## rhombohedral tungsten diselenide (WSe2) (R3m), carriers: holes
a thermal average over PBEsol's bands (fitted to HSE06's) results
conductivity effective mass of holes from the HSE06 band structure: 0.688 mₑ

## Ba2AuBi (Fm-3m), carriers: holes
a thermal average over PBEsol's bands (fitted to HSE06's, with spin-orbit coupling) results
conductivity effective mass of holes from the HSE06 band structure: 0.200 mₑ